Simulation summary

r2SCAN+rVV10 predicts that the etch step (*O)3Si(OH) + HCl(g) + H2O(g) → (*O)3SiCl + H2O(g) + H2O(g) (HCl replacing OH, with H2O as the proton's relay) on α-cristobalite SiO2(101) with 4.9 single silanols per nm² (1.63 nm² cell) (remark: this method missed its lab check on barriers; a higher saddle may lie on the way; the saddle covers only a later part of the step) has an activation energy from the adsorbed state of 1.40 eV, a transition state energy with respect to the separated reactants of 0.00 eV and a highest overall barrier between any state and a later state, with the desorption step counted of 1.60 eV.
r2SCAN+rVV10 gives the reaction Br* + H* → HBr(g) (recombinative desorption) at two neighbouring rebonded atoms at a step's foot (Si-Br and Si-H) on otherwise H-passivated Si(001)-2×1 surface with rebonded SB steps (4.73 nm² surface cell) (remark: this method missed its lab check on barriers; no saddle was found) a ΔE‡ of 3.25 eV.